Relaxed structures from a DFT study of these cases:
- a layer of atomic F on the Si-terminated ZrSi2(021) surface; axes c < a < b, 4.9 F atoms/nm²
- subsurface interstitial F under the Si-terminated ZrSi2(021) surface; axes c < a < b
- inward diffusion of F at the Si-terminated ZrSi2(021) surface; axes c < a < b
- outward diffusion of F at the Si-terminated ZrSi2(021) surface; axes c < a < b
- the transition state for diffusion of F into the Si-terminated ZrSi2(021) surface; axes c < a < b

They can include metastable forms, forms that only their symmetry keeps from distorting, and reference structures, such as a clean host or a free molecule. Many lattices were held, and may come from another functional. Learned potentials proposed many of the starting structures, and made any amorphous part.

A slab (3 F, 32 Si and 16 Zr atoms), relaxed in rev-vdW-DF2 with the first 16 atoms held:
51
Lattice="8.4584 0 0 -1.6152 7.2137 0 0 0 25.7" pbc="T T F"
Si 7.926 1.775 5.5
Si 7.119 5.381 5.5
Si 4.59 1.028 5.852
Si 3.782 4.634 5.852
Zr 1.922 0.43 6.544
Zr 1.115 4.037 6.544
Zr 6.049 3.248 6.8
Zr 5.241 6.855 6.8
Si 3.381 2.651 7.493
Si 2.574 6.258 7.493
Si 0.045 1.904 7.844
Si -0.763 5.511 7.844
Si 6.331 1.417 8.789
Si 5.524 5.024 8.789
Si 2.995 0.67 9.141
Si 2.187 4.277 9.141
Zr 0.323 0.074 9.851
Zr -0.485 3.679 9.852
Zr 4.459 2.895 10.138
Zr 3.652 6.497 10.139
Si 1.799 2.299 10.781
Si 0.991 5.907 10.781
Si 6.893 1.544 11.145
Si 6.089 5.154 11.143
Si 4.725 1.06 12.096
Si 3.933 4.67 12.105
Si 1.398 0.315 12.447
Si 0.589 3.921 12.453
Zr 6.367 3.322 13.135
Zr 5.567 6.93 13.145
Zr 2.867 2.547 13.412
Zr 2.065 6.137 13.409
Si 0.213 1.949 14.055
Si -0.589 5.547 14.052
Si 5.25 1.178 14.438
Si 4.465 4.79 14.458
Si 3.051 0.68 15.38
Si 2.328 4.316 15.476
Si 7.372 3.549 15.732
Si 6.581 7.159 15.769
Zr 4.616 2.879 16.4
Zr 3.798 6.585 16.396
Zr 1.191 2.188 16.69
Zr 0.373 5.737 16.693
Si 6.917 1.557 17.128
Si 6.061 5.141 17.137
Si 3.335 0.74 17.726
Si 3.071 4.483 17.97
F 1.214 4.067 18.189
F -0.388 1.792 18.408
F 7.214 5.42 18.412

A slab (3 F, 32 Si and 16 Zr atoms), relaxed in rev-vdW-DF2 with the first 16 atoms held:
51
Lattice="8.4584 0 0 -1.6152 7.2137 0 0 0 25.7" pbc="T T F"
Si 7.926 1.775 5.5
Si 7.119 5.381 5.5
Si 4.59 1.028 5.852
Si 3.782 4.634 5.852
Zr 1.922 0.43 6.544
Zr 1.115 4.037 6.544
Zr 6.049 3.248 6.8
Zr 5.241 6.855 6.8
Si 3.381 2.651 7.493
Si 2.574 6.258 7.493
Si 0.045 1.904 7.844
Si -0.763 5.511 7.844
Si 6.331 1.417 8.789
Si 5.524 5.024 8.789
Si 2.995 0.67 9.141
Si 2.187 4.277 9.141
Zr -0.486 3.679 9.85
Zr 0.321 0.073 9.85
Zr 4.461 2.893 10.138
Zr 3.653 6.5 10.138
Si 1.801 2.298 10.775
Si 0.992 5.907 10.775
Si 6.093 5.154 11.149
Si 6.899 1.545 11.151
Si 4.743 1.063 12.106
Si 3.945 4.672 12.105
Si 1.392 0.313 12.451
Si 0.584 3.92 12.45
Zr 6.365 3.321 13.151
Zr 5.563 6.928 13.158
Zr 2.872 2.543 13.396
Zr 2.066 6.142 13.395
Si 0.221 1.953 14.047
Si -0.584 5.548 14.047
Si 5.255 1.18 14.469
Si 4.463 4.79 14.478
Si 3.069 0.687 15.384
Si 2.292 4.303 15.393
Si 7.366 3.556 15.773
Si 6.567 7.145 15.786
Zr 4.579 2.916 16.431
Zr 3.771 6.537 16.433
Zr 1.193 2.182 16.675
Zr 0.39 5.743 16.683
Si 6.908 1.548 17.123
Si 6.071 5.147 17.164
Si 3.344 0.75 17.734
Si 2.473 4.346 17.874
F 8.044 1.802 18.411
F 7.247 5.405 18.418
F 2.976 4.455 19.443

A slab (3 F, 32 Si and 16 Zr atoms), relaxed in rev-vdW-DF2 with the first 16 atoms held:
51
Lattice="8.4584 0 0 -1.6152 7.2137 0 0 0 25.7" pbc="T T F"
Si 7.926 1.775 5.5
Si 7.119 5.381 5.5
Si 4.59 1.028 5.852
Si 3.782 4.634 5.852
Zr 1.922 0.43 6.544
Zr 1.115 4.037 6.544
Zr 6.049 3.248 6.8
Zr 5.241 6.855 6.8
Si 3.381 2.651 7.493
Si 2.574 6.258 7.493
Si 0.045 1.904 7.844
Si -0.763 5.511 7.844
Si 6.331 1.417 8.789
Si 5.524 5.024 8.789
Si 2.995 0.67 9.141
Si 2.187 4.277 9.141
Zr 0.323 0.072 9.845
Zr -0.486 3.68 9.849
Zr 4.461 2.893 10.142
Zr 3.653 6.5 10.141
Si 1.797 2.296 10.776
Si 0.996 5.909 10.775
Si 6.901 1.546 11.149
Si 6.091 5.153 11.15
Si 4.756 1.07 12.121
Si 3.951 4.669 12.123
Si 1.393 0.313 12.435
Si 0.589 3.922 12.438
Zr 6.374 3.319 13.155
Zr 5.557 6.93 13.154
Zr 2.865 2.538 13.381
Zr 2.071 6.146 13.414
Si 0.225 1.958 14.032
Si -0.582 5.546 14.014
Si 5.278 1.221 14.497
Si 4.485 4.758 14.494
Si 3.131 0.722 15.395
Si 2.332 4.291 15.395
Si 6.66 7.184 15.697
Si 7.381 3.541 15.797
Zr 3.807 6.538 16.454
Zr 0.402 5.769 16.591
Zr 1.23 2.168 16.68
Zr 4.631 2.932 16.732
Si 6.999 1.471 17.118
Si 6.157 5.265 17.11
Si 3.334 0.673 17.756
Si 2.498 4.425 17.754
F -0.345 1.765 18.409
F -1.188 5.465 18.402
F 5.346 3.098 18.611

A slab (3 F, 32 Si and 16 Zr atoms), relaxed in rev-vdW-DF2 with the first 16 atoms held:
51
Lattice="8.4584 0 0 -1.6152 7.2137 0 0 0 25.7" pbc="T T F"
Si 7.926 1.775 5.5
Si 7.119 5.381 5.5
Si 4.59 1.028 5.852
Si 3.782 4.634 5.852
Zr 1.922 0.43 6.544
Zr 1.115 4.037 6.544
Zr 6.049 3.248 6.8
Zr 5.241 6.855 6.8
Si 3.381 2.651 7.493
Si 2.574 6.258 7.493
Si 0.045 1.904 7.844
Si -0.763 5.511 7.844
Si 6.331 1.417 8.789
Si 5.524 5.024 8.789
Si 2.995 0.67 9.141
Si 2.187 4.277 9.141
Zr 0.322 0.071 9.846
Zr -0.486 3.681 9.851
Zr 4.461 2.894 10.14
Zr 3.652 6.499 10.141
Si 1.795 2.294 10.777
Si 0.991 5.909 10.781
Si 6.9 1.546 11.146
Si 6.091 5.152 11.147
Si 4.752 1.069 12.113
Si 3.948 4.67 12.118
Si 1.393 0.322 12.438
Si 0.588 3.925 12.441
Zr 6.377 3.323 13.152
Zr 5.569 6.927 13.152
Zr 2.863 2.54 13.385
Zr 2.068 6.148 13.407
Si 0.218 1.948 14.059
Si -0.584 5.535 14.058
Si 5.288 1.197 14.47
Si 4.492 4.776 14.482
Si 3.124 0.726 15.393
Si 2.312 4.309 15.378
Si 6.657 7.191 15.702
Si 7.359 3.621 15.809
Zr 3.851 6.541 16.437
Zr 4.609 2.909 16.492
Zr 1.231 2.194 16.672
Zr 0.423 5.809 16.662
Si 6.991 1.524 17.077
Si 6.09 5.2 17.379
Si 3.397 0.751 17.742
Si 2.57 4.407 17.72
F -0.352 1.796 18.387
F -1.073 5.7 18.428
F 5.695 3.887 18.456

A slab (3 F, 32 Si and 16 Zr atoms), relaxed in rev-vdW-DF2 with the first 16 atoms held:
51
Lattice="8.4584 0 0 -1.6152 7.2137 0 0 0 25.7" pbc="T T F"
Si 7.926 1.775 5.5
Si 7.119 5.381 5.5
Si 4.59 1.028 5.852
Si 3.782 4.634 5.852
Zr 1.922 0.43 6.544
Zr 1.115 4.037 6.544
Zr 6.049 3.248 6.8
Zr 5.241 6.855 6.8
Si 3.381 2.651 7.493
Si 2.574 6.258 7.493
Si 0.045 1.904 7.844
Si -0.763 5.511 7.844
Si 6.331 1.417 8.789
Si 5.524 5.024 8.789
Si 2.995 0.67 9.141
Si 2.187 4.277 9.141
Zr 0.323 0.071 9.848
Zr -0.486 3.679 9.85
Zr 4.459 2.893 10.141
Zr 3.653 6.502 10.14
Si 1.795 2.296 10.781
Si 0.991 5.91 10.775
Si 6.899 1.548 11.145
Si 6.088 5.153 11.145
Si 4.756 1.068 12.121
Si 3.94 4.669 12.111
Si 1.397 0.306 12.437
Si 0.589 3.92 12.442
Zr 6.374 3.326 13.153
Zr 5.566 6.935 13.151
Zr 2.863 2.532 13.391
Zr 2.068 6.147 13.404
Si 0.214 1.965 14.06
Si -0.59 5.555 14.052
Si 5.299 1.21 14.486
Si 4.475 4.785 14.466
Si 3.131 0.7 15.388
Si 2.312 4.285 15.386
Si 6.662 7.165 15.701
Si 7.393 3.476 15.808
Zr 3.844 6.55 16.441
Zr 4.595 2.955 16.488
Zr 0.429 5.753 16.647
Zr 1.237 2.136 16.687
Si 6.163 5.218 17.073
Si 6.908 1.501 17.385
Si 3.404 0.72 17.734
Si 2.565 4.383 17.734
F -0.165 1.603 18.436
F -1.18 5.443 18.386
F 5.993 2.53 18.453

A slab (3 F, 32 Si and 16 Zr atoms), relaxed in rev-vdW-DF2 with the first 16 atoms held:
51
Lattice="8.4584 0 0 -1.6152 7.2137 0 0 0 25.7" pbc="T T F"
Si 7.926 1.775 5.5
Si 7.119 5.381 5.5
Si 4.59 1.028 5.852
Si 3.782 4.634 5.852
Zr 1.922 0.43 6.544
Zr 1.115 4.037 6.544
Zr 6.049 3.248 6.8
Zr 5.241 6.855 6.8
Si 3.381 2.651 7.493
Si 2.574 6.258 7.493
Si 0.045 1.904 7.844
Si -0.763 5.511 7.844
Si 6.331 1.417 8.789
Si 5.524 5.024 8.789
Si 2.995 0.67 9.141
Si 2.187 4.277 9.141
Zr 0.324 0.069 9.855
Zr -0.485 3.682 9.855
Zr 4.465 2.893 10.156
Zr 3.645 6.5 10.165
Si 1.818 2.302 10.745
Si 1.004 5.908 10.746
Si 6.856 1.532 11.15
Si 6.067 5.149 11.146
Si 3.919 4.668 12.149
Si 4.723 1.057 12.15
Si 1.438 0.247 12.416
Si 0.592 3.998 12.416
Zr 6.321 3.337 13.178
Zr 5.535 6.891 13.174
Zr 2.897 2.544 13.411
Si 0.038 1.904 13.454
Zr 2.054 6.139 13.481
Si -0.599 5.548 14.082
Si 5.298 1.181 14.526
Si 4.482 4.795 14.542
F 0.986 2.121 14.911
Si 3.176 0.69 15.52
Si 2.352 4.332 15.521
Si 7.318 3.608 15.864
Si 6.551 7.074 15.864
Zr 4.598 2.927 16.523
Zr 3.815 6.532 16.518
Zr 0.397 5.767 16.667
Si 6.95 1.556 17.12
Zr 1.289 2.17 17.059
Si 6.108 5.152 17.255
Si 3.428 0.703 17.874
Si 2.575 4.426 17.872
F -0.367 1.813 18.502
F -1.176 5.411 18.506

A slab (3 F, 32 Si and 16 Zr atoms), relaxed in rev-vdW-DF2 with the first 16 atoms held:
51
Lattice="8.4584 0 0 -1.6152 7.2137 0 0 0 25.7" pbc="T T F"
Si 7.926 1.775 5.5
Si 7.119 5.381 5.5
Si 4.59 1.028 5.852
Si 3.782 4.634 5.852
Zr 1.922 0.43 6.544
Zr 1.115 4.037 6.544
Zr 6.049 3.248 6.8
Zr 5.241 6.855 6.8
Si 3.381 2.651 7.493
Si 2.574 6.258 7.493
Si 0.045 1.904 7.844
Si -0.763 5.511 7.844
Si 6.331 1.417 8.789
Si 5.524 5.024 8.789
Si 2.995 0.67 9.141
Si 2.187 4.277 9.141
Zr 0.325 0.078 9.851
Zr -0.488 3.674 9.851
Zr 4.462 2.895 10.147
Zr 3.647 6.496 10.154
Si 1.812 2.305 10.8
Si 0.994 5.9 10.781
Si 6.869 1.519 11.131
Si 6.067 5.166 11.139
Si 4.736 1.08 12.142
Si 3.949 4.651 12.152
Si 1.386 0.315 12.456
Si 0.601 3.918 12.455
Zr 6.394 3.315 13.06
Zr 5.562 6.938 13.118
Zr 1.98 6.128 13.413
Zr 2.874 2.533 13.464
Si 0.209 1.925 14.039
Si -0.63 5.557 13.997
F 3.859 6.557 14.449
Si 5.297 1.855 15.034
Si 4.758 4.193 15.014
Si 3.104 0.752 15.539
Si 2.322 4.252 15.541
Si 7.351 3.525 15.697
Si 6.467 7.156 15.835
Zr 0.288 5.746 16.621
Zr 1.078 2.136 16.735
Zr 3.71 6.518 16.661
Si 6.813 1.587 17.244
Si 6.047 5.086 17.2
Zr 4.285 2.858 17.347
Si 3.092 0.564 17.945
Si 2.231 4.422 17.947
F -1.172 5.361 18.414
F -0.386 1.867 18.477

A slab (3 F, 32 Si and 16 Zr atoms), relaxed in rev-vdW-DF2 with the first 16 atoms held:
51
Lattice="8.4584 0 0 -1.6152 7.2137 0 0 0 25.7" pbc="T T F"
Si 7.926 1.775 5.5
Si 7.119 5.381 5.5
Si 4.59 1.028 5.852
Si 3.782 4.634 5.852
Zr 1.922 0.43 6.544
Zr 1.115 4.037 6.544
Zr 6.049 3.248 6.8
Zr 5.241 6.855 6.8
Si 3.381 2.651 7.493
Si 2.574 6.258 7.493
Si 0.045 1.904 7.844
Si -0.763 5.511 7.844
Si 6.331 1.417 8.789
Si 5.524 5.024 8.789
Si 2.995 0.67 9.141
Si 2.187 4.277 9.141
Zr 0.316 0.073 9.843
Zr -0.483 3.676 9.848
Zr 4.463 2.9 10.142
Zr 3.651 6.495 10.152
Si 1.802 2.298 10.778
Si 0.989 5.919 10.77
Si 6.907 1.556 11.141
Si 6.089 5.146 11.154
Si 4.776 1.074 12.117
Si 3.952 4.646 12.142
Si 1.388 0.327 12.438
Si 0.602 3.904 12.409
Zr 5.527 6.94 13.141
Zr 6.4 3.302 13.177
Zr 2.07 6.172 13.345
Zr 2.933 2.477 13.429
Si -0.743 5.647 13.987
Si 0.249 1.964 14.094
Si 5.32 1.157 14.525
Si 4.546 4.765 14.521
F 1.284 4.787 14.951
Si 3.161 0.625 15.432
Si 2.678 4.044 15.668
Si 6.602 7.091 15.776
Si 7.413 3.444 15.861
Zr 3.847 6.451 16.539
Zr 4.778 2.757 16.619
Zr 0.337 5.74 16.706
Zr 1.265 2.038 16.757
Si 7.007 1.429 17.214
Si 6.136 5.089 17.211
Si 3.408 0.633 17.805
Si 2.538 4.315 17.923
F -0.287 1.673 18.491
F -1.103 5.423 18.455

A slab (3 F, 32 Si and 16 Zr atoms), relaxed in rev-vdW-DF2 with the first 16 atoms held:
51
Lattice="8.4584 0 0 -1.6152 7.2137 0 0 0 25.7" pbc="T T F"
Si 7.926 1.775 5.5
Si 7.119 5.381 5.5
Si 4.59 1.028 5.852
Si 3.782 4.634 5.852
Zr 1.922 0.43 6.544
Zr 1.115 4.037 6.544
Zr 6.049 3.248 6.8
Zr 5.241 6.855 6.8
Si 3.381 2.651 7.493
Si 2.574 6.258 7.493
Si 0.045 1.904 7.844
Si -0.763 5.511 7.844
Si 6.331 1.417 8.789
Si 5.524 5.024 8.789
Si 2.995 0.67 9.141
Si 2.187 4.277 9.141
Zr 0.325 0.08 9.864
Zr -0.489 3.673 9.863
Zr 4.453 2.898 10.14
Zr 3.647 6.496 10.131
Si 1.806 2.282 10.805
Si 1.017 5.858 10.796
Si 6.855 1.531 11.12
Si 6.082 5.16 11.136
Si 4.775 1.054 12.133
Si 3.948 4.704 12.123
Si 1.475 0.246 12.397
Si 0.646 3.974 12.42
Zr 6.296 3.426 13.155
Zr 5.603 6.826 13.193
Zr 2.919 2.561 13.396
Zr 2.08 6.135 13.441
F 7.679 1.817 13.703
Si -0.522 5.402 14.117
Si 0.801 1.416 14.38
Si 5.203 1.163 14.487
Si 4.442 4.791 14.506
Si 2.262 4.265 15.435
Si 3.111 0.683 15.479
Si 7.381 3.61 15.899
Si 6.57 7.094 15.963
Zr 4.608 2.92 16.48
Zr 3.809 6.524 16.491
Zr 1.228 2.144 16.834
Zr 0.433 5.753 16.754
Si 6.932 1.562 17.191
Si 6.115 5.115 17.291
Si 3.405 0.754 17.824
Si 2.59 4.376 17.791
F 8.028 1.847 18.523
F -1.187 5.401 18.55

A slab (3 F, 32 Si and 16 Zr atoms), relaxed in rev-vdW-DF2 with the first 16 atoms held:
51
Lattice="8.4584 0 0 -1.6152 7.2137 0 0 0 25.7" pbc="T T F"
Si 7.926 1.775 5.5
Si 7.119 5.381 5.5
Si 4.59 1.028 5.852
Si 3.782 4.634 5.852
Zr 1.922 0.43 6.544
Zr 1.115 4.037 6.544
Zr 6.049 3.248 6.8
Zr 5.241 6.855 6.8
Si 3.381 2.651 7.493
Si 2.574 6.258 7.493
Si 0.045 1.904 7.844
Si -0.763 5.511 7.844
Si 6.331 1.417 8.789
Si 5.524 5.024 8.789
Si 2.995 0.67 9.141
Si 2.187 4.277 9.141
Zr 0.319 0.073 9.842
Zr -0.488 3.67 9.805
Zr 4.458 2.892 10.178
Zr 3.659 6.484 10.168
Si 1.815 2.239 10.727
Si 1 5.966 10.734
Si 6.916 1.541 11.162
Si 6.113 5.15 11.151
Si 4.805 1.052 12.158
Si 4.064 4.689 12.191
Si 0.079 4.305 12.267
Si 1.378 0.426 12.467
F 1.668 4.051 12.92
Zr 6.366 3.284 13.237
Zr 5.59 6.931 13.202
Zr 2.998 2.427 13.509
Zr 2.076 6.243 13.467
Si 0.207 1.884 14.133
Si -0.617 5.63 14.151
Si 5.321 1.146 14.567
Si 4.503 4.796 14.55
Si 3.159 0.683 15.499
Si 2.403 4.317 15.531
Si 7.414 3.569 15.835
Si 6.604 7.198 15.842
Zr 4.672 2.919 16.562
Zr 3.87 6.542 16.579
Zr 1.249 2.177 16.703
Zr 0.439 5.752 16.703
Si 6.167 5.171 17.238
Si 6.981 1.573 17.252
Si 3.393 0.747 17.836
Si 2.607 4.36 17.864
F -0.287 1.849 18.496
F -1.1 5.43 18.487

A slab (3 F, 32 Si and 16 Zr atoms), relaxed in rev-vdW-DF2 with the first 16 atoms held:
51
Lattice="8.4584 0 0 -1.6152 7.2137 0 0 0 25.7" pbc="T T F"
Si 7.926 1.775 5.5
Si 7.119 5.381 5.5
Si 4.59 1.028 5.852
Si 3.782 4.634 5.852
Zr 1.922 0.43 6.544
Zr 1.115 4.037 6.544
Zr 6.049 3.248 6.8
Zr 5.241 6.855 6.8
Si 3.381 2.651 7.493
Si 2.574 6.258 7.493
Si 0.045 1.904 7.844
Si -0.763 5.511 7.844
Si 6.331 1.417 8.789
Si 5.524 5.024 8.789
Si 2.995 0.67 9.141
Si 2.187 4.277 9.141
Zr 0.314 0.066 9.886
Zr -0.466 3.662 9.871
Zr 3.638 6.554 10.038
Zr 4.466 2.884 10.077
Si 1.786 2.29 10.819
Si 0.98 5.913 10.818
Si 6.875 1.525 11.192
Si 6.177 5.092 11.174
Si 4.699 1.195 12.159
Si 4.182 4.235 12.232
F 3.705 5.941 12.213
Si 1.376 0.305 12.513
Si 0.631 3.923 12.495
Zr 6.459 3.279 13.274
Zr 5.617 6.915 13.264
Zr 2.828 2.507 13.539
Zr 1.946 6.183 13.57
Si -0.595 5.531 14.131
Si 0.225 1.905 14.156
Si 5.267 1.166 14.544
Si 4.522 4.722 14.629
Si 3.101 0.698 15.532
Si 2.306 4.294 15.503
Si 7.418 3.532 15.899
Si 6.595 7.158 15.864
Zr 3.813 6.524 16.542
Zr 4.624 2.911 16.601
Zr 0.425 5.757 16.749
Zr 1.221 2.157 16.811
Si 6.946 1.524 17.256
Si 6.137 5.156 17.254
Si 3.377 0.727 17.868
Si 2.568 4.362 17.86
F -0.343 1.767 18.536
F -1.152 5.435 18.516

A slab (3 F, 32 Si and 16 Zr atoms), relaxed in rev-vdW-DF2 with the first 16 atoms held:
51
Lattice="8.4584 0 0 -1.6152 7.2137 0 0 0 25.7" pbc="T T F"
Si 7.926 1.775 5.5
Si 7.119 5.381 5.5
Si 4.59 1.028 5.852
Si 3.782 4.634 5.852
Zr 1.922 0.43 6.544
Zr 1.115 4.037 6.544
Zr 6.049 3.248 6.8
Zr 5.241 6.855 6.8
Si 3.381 2.651 7.493
Si 2.574 6.258 7.493
Si 0.045 1.904 7.844
Si -0.763 5.511 7.844
Si 6.331 1.417 8.789
Si 5.524 5.024 8.789
Si 2.995 0.67 9.141
Si 2.187 4.277 9.141
Zr 0.327 0.068 9.863
Zr -0.489 3.682 9.863
Zr 4.458 2.885 10.137
Zr 3.644 6.499 10.136
Si 1.805 2.354 10.798
Si 0.987 5.92 10.807
Si 6.892 1.534 11.137
Si 6.049 5.145 11.119
Si 4.762 1.062 12.127
Si 3.974 4.666 12.133
Si 1.434 0.407 12.394
Si 0.667 3.895 12.42
Zr 6.358 3.198 13.152
Zr 5.55 7.027 13.192
Zr 2.889 2.541 13.436
Zr 2.11 6.155 13.398
F 6.916 5.241 13.711
Si 0.217 2.101 14.115
Si -0.297 6.296 14.389
Si 5.276 1.176 14.503
Si 4.377 4.774 14.496
Si 2.224 4.315 15.434
Si 3.135 0.711 15.471
Si 7.409 3.488 15.9
Si 6.54 7.211 15.97
Zr 4.614 2.949 16.474
Zr 3.802 6.544 16.498
Zr 1.239 2.178 16.75
Zr 0.417 5.806 16.834
Si 6.136 5.149 17.186
Si 6.906 1.59 17.299
Si 3.401 0.778 17.818
Si 2.601 4.366 17.788
F 7.25 5.355 18.519
F -0.378 1.83 18.552

A slab (3 F, 32 Si and 16 Zr atoms), relaxed in rev-vdW-DF2 with the first 16 atoms held:
51
Lattice="8.4584 0 0 -1.6152 7.2137 0 0 0 25.7" pbc="T T F"
Si 7.926 1.775 5.5
Si 7.119 5.381 5.5
Si 4.59 1.028 5.852
Si 3.782 4.634 5.852
Zr 1.922 0.43 6.544
Zr 1.115 4.037 6.544
Zr 6.049 3.248 6.8
Zr 5.241 6.855 6.8
Si 3.381 2.651 7.493
Si 2.574 6.258 7.493
Si 0.045 1.904 7.844
Si -0.763 5.511 7.844
Si 6.331 1.417 8.789
Si 5.524 5.024 8.789
Si 2.995 0.67 9.141
Si 2.187 4.277 9.141
Zr 0.324 0.072 9.852
Zr -0.482 3.681 9.853
Zr 4.459 2.889 10.134
Zr 3.651 6.503 10.133
Si 1.796 2.299 10.79
Si 0.99 5.904 10.785
Si 6.895 1.549 11.142
Si 6.079 5.148 11.144
Si 4.734 1.063 12.096
Si 3.891 4.66 12.076
Si 1.396 0.314 12.462
Si 0.595 3.926 12.454
Zr 6.386 3.333 13.147
Zr 5.562 6.925 13.127
Zr 2.872 2.515 13.421
Zr 2.054 6.168 13.421
Si 0.222 1.937 14.074
Si -0.591 5.564 14.074
Si 5.288 1.187 14.444
Si 4.431 4.78 14.393
Si 2.245 4.286 15.38
Si 3.224 0.731 15.562
Si 6.554 7.166 15.71
Si 7.417 3.537 15.784
Zr 4.644 3.025 16.364
Zr 3.862 6.455 16.373
Zr 1.211 2.076 16.758
Zr 0.392 5.859 16.757
Si 6.141 5.162 17.109
Si 6.81 1.526 17.179
Si 2.524 4.342 17.717
F 1.792 0.402 18.072
Si 4.538 1.021 18.158
F 7.952 1.819 18.434
F 7.208 5.35 18.441

A slab (3 F, 32 Si and 16 Zr atoms), relaxed in rev-vdW-DF2 with the first 16 atoms held:
51
Lattice="8.4584 0 0 -1.6152 7.2137 0 0 0 25.7" pbc="T T F"
Si 7.926 1.775 5.5
Si 7.119 5.381 5.5
Si 4.59 1.028 5.852
Si 3.782 4.634 5.852
Zr 1.922 0.43 6.544
Zr 1.115 4.037 6.544
Zr 6.049 3.248 6.8
Zr 5.241 6.855 6.8
Si 3.381 2.651 7.493
Si 2.574 6.258 7.493
Si 0.045 1.904 7.844
Si -0.763 5.511 7.844
Si 6.331 1.417 8.789
Si 5.524 5.024 8.789
Si 2.995 0.67 9.141
Si 2.187 4.277 9.141
Zr 0.328 0.072 9.846
Zr -0.488 3.679 9.858
Zr 4.461 2.892 10.125
Zr 3.651 6.5 10.123
Si 1.798 2.3 10.774
Si 0.992 5.906 10.774
Si 6.911 1.539 11.157
Si 6.097 5.163 11.155
Si 4.74 1.06 12.079
Si 3.927 4.669 12.077
Si 1.37 0.314 12.491
Si 0.56 3.914 12.501
Zr 6.368 3.322 13.11
Zr 5.556 6.923 13.187
Zr 2.869 2.533 13.385
Zr 2.064 6.146 13.395
Si 0.252 1.921 14.081
Si -0.569 5.595 14.084
Si 5.213 1.161 14.421
Si 4.375 4.775 14.418
Si 3.088 0.698 15.387
F 6.598 3.383 15.416
Si 2.228 4.274 15.382
Si 6.567 7.145 15.912
Zr 3.787 6.529 16.351
Zr 4.58 2.922 16.489
Zr 1.263 2.142 16.667
Zr 0.463 5.805 16.67
Si 7.447 3.56 16.991
Si 6.873 1.328 17.505
Si 5.965 5.322 17.507
Si 3.4 0.757 17.745
Si 2.625 4.384 17.727
F 7.311 1.212 19.086
F 6.278 5.61 19.094
